Simulation summary

Task: estimate the PBE result for RuNi [Pm-3m, cubic].
Answer: formation energy 0.27 eV/atom

Q: What does r²SCAN give for GeSi4C4Sn [P3m1, trigonal]?
A: The formation energy is 0.20 eV/atom.

Task: estimate the PW91 result for bismuth orthotantalate (BiTaO4) [Cmmm, orthorhombic].
Answer: formation energy -2.12 eV/atom

Q: What does SevenNet-l3i5 (machine-learned potential) give for YGaSn [P-62m, hexagonal]?
A: The formation energy is -0.55 eV/atom.